Simulation summary

## InScYN₃ (space group Pmmn, #59), Pb incorporated on the In sublattice, 1-in-8 replacement
LDA results
remark: doubtful: it includes the strain energy of another functional's geometry
substitution energy: 2.17 eV

## PtS2 (space group Fd-3m)
GW (G0W0@r²SCAN) results
computed widest gap near the Fermi level: 2.075 eV
computed gap between filled and empty levels: 2.075 eV
observed: PtS2 (P-3m1): band gap = 0.95 eV (layer-type structure)

## α-Ga2O3 (space group R-3c), Br substituting for O, 1 in 24
mBEEF results
remark: doubtful: it includes the strain energy of another functional's geometry
substitution energy: 7.61 eV

## AlCuRh₂ (space group Fm3̄m, #225), (110) slab, film thickness 6.3 Å
HSE06 results
work function: 4.90 eV

## VBiSrO₅ (space group P1̄, #2)
MS1 results
computed band gap: 3.18 eV

## FeMnSi₂ (space group P2₁, #4), (100) slab, film thickness 4.4 Å
HSE06 results
computed band gap: 0.00 eV

## Ga₃NAs₂ (space group Pmm2, #25), neutral As antisite on the Ga site (site 1 of 4), supercell of 24 atoms
r2SCAN results
largest shift of a host atom: 0.277 Å

## Au5CuBi4 (space group I4), (110) surface, 6.1 Å film
r2SCAN results
remark: doubtful
computed band gap: 0.00 eV